Simulation summary

Task: estimate the DFT-r2SCAN result for SiO2(10-10) in P3_121 (α-quartz structure, 17.0 Å slab, relaxed in the 1×1 cell, a corrugated cut whose sides interlock by 1.15 Å, with O outermost on both sides, on one of the slab's two faces, for the outermost O atom) (remark: the slab may have begun to change phase, so it may depend on the thickness; may depend on the slab's thickness).
Answer: nearest-neighbor O–Si distance (smaller of 2 distinct values) 1.512 Å and shortest O-Si interatomic distance, higher of 2 distinct values 1.633 Å

Q: What does DFT-r2SCAN give for an O interstitial (O_i) in CoSi2 in Fm-3m (alternative low-energy configuration, O coordinated to 2 Si and 2 Co, 1.33 Å from the closest Si site of the defect-free lattice)?
A: The d_min(O-Si) is 1.65 Å and the d_min(O-Co) is 1.98 Å.